K2TaNbO6 (C2)
functional: SevenNet-l3i5 (machine-learned potential)
heat of formation: -2.5 eV/atom

Pb2ZrNbO6 (Pmm2)
functional: r2SCAN
heat of formation: -2.4 eV/atom

TiMoCSn (Pmm2)
functional: PET-OMAD-S (machine-learned potential)
heat of formation: 0.8 eV/atom

TaSn2S3Se3 (P3m1)
functional: PBE+D3(BJ)
heat of formation: -0.6 eV/atom

GdCo2Ga3 (Cmcm)
functional: PBE+U
heat of formation: -0.4 eV/atom

ScYGaN3 (C2/c)
functional: r2SCAN
heat of formation: -1.3 eV/atom

HfMoCo2Si2 (Pmc21)
functional: PBE
heat of formation: -0.7 eV/atom

Ba2Sn2Se3Te3 (P-6m2)
functional: MACE-MPA-0 (machine-learned potential)
heat of formation: -0.8 eV/atom

Au2CuSn (P-6m2)
functional: PBE
heat of formation: 0.1 eV/atom

Zr2CuSe4 (Fd-3m)
functional: PET-OMAD-S (machine-learned potential)
heat of formation: -1.1 eV/atom

GeSO3 (P2_1/m)
functional: TPSS
remark: doubtful: it includes the strain energy of another functional's geometry
heat of formation: -1.1 eV/atom

Co3Pb2 (R-3m)
functional: PET-OMat-S (machine-learned potential)
heat of formation: 0.3 eV/atom

CoMoSi4 (Cmme)
functional: MACE-MPA-0 (machine-learned potential)
heat of formation: -0.3 eV/atom

ScSn2NbO6 (Amm2)
functional: MACE-MPA-0 (machine-learned potential)
heat of formation: -2.4 eV/atom

Cs2LiInCl6 (P4/mmm)
functional: PBE
remark: doubtful: it includes the strain energy of another functional's geometry
heat of formation: -1.6 eV/atom

TiWCu2 (P4/mmm)
functional: revPBE
remark: doubtful: it includes the strain energy of another functional's geometry
heat of formation: 0.2 eV/atom